DFT results

With DFT-PBEsol, we obtain for Se substituting for F (site 3 of 3) in Ba2HF3 (space group R3m) (1 in 12) a lattice constant a of 4.412 Å, a lattice constant c of 22.38 Å, a mean distance from the doped site to its 4 nearest neighbours of 2.937 Å and a change in volume per atom of 6.768 %.

Experimentally, NbN (P63/mmc) has a = 2.965, c = 5.535 Å (δ', hexagonal). Calculations on delta′-niobium mononitride with DFT (r2SCAN) yield a lattice constant a of 2.969 Å and a lattice constant c of 5.582 Å.